DFT results

PBEsol+D3(BJ) predicts that Kr [Im-3m] has a total energy relative to the hexagonal close-packed (A3) phase of 3.76 meV/atom.
rev-vdW-DF2 predicts that Xe [Fmmm] has a total energy relative to the hexagonal close-packed (A3) phase of 23.84 meV/atom.